First-principles data

formula & symmetry & method & result \\
\hline
LaPtIn5 & P4/mmm & DFT-r2SCAN & colour CIELAB (L*) 84; colour CIELAB (a*) 1; colour CIELAB (b*) 4; colour CIELAB (C*) 4 \\
PbSnTeO6 & P-31c & DFT-r2SCAN & electrons per atom (filled shells, Pb 6s) 1.9; band centre from the valence band top (filled shells, Pb 6s) -5.30 eV; electrons per atom (filled shells, Pb 6p) 0.8; band centre from the valence band top (filled shells, Pb 6p) -3.51 eV; electrons per atom (filled shells, Sn 5s) 0.7; band centre from the valence band top (filled shells, Sn 5s) -6.97 eV \\
Ti2Rh5Ge & Pbam & DFT-r2SCAN & mean Bader basin volume (Ti) 8.9 Å³; mean Bader basin volume (Rh) 16.2 Å³; mean Bader basin volume (Ge) 12.8 Å³ \\
orthorhombic BaZr2F11 & Ibam, no. 72 & DFT-r2SCAN & plasma frequency 0.52 eV; rms Fermi velocity 0.46 ×10⁵ m/s; resistivity times mean free path 93.4 ×10⁻¹⁶ Ω m²; lowest plasma frequency 0.21 eV; highest plasma frequency 0.77 eV; resistivity times mean free path along best axis 47.9 ×10⁻¹⁶ Ω m² \\